{"formula": "CrMoAs2", "sg": "Pmc21", "case": "(110) surface, 14.5 Å film", "xc": "GGA-PBEsol", "remark": "doubtful", "net magnetic moment [μB per atom]": 0.02}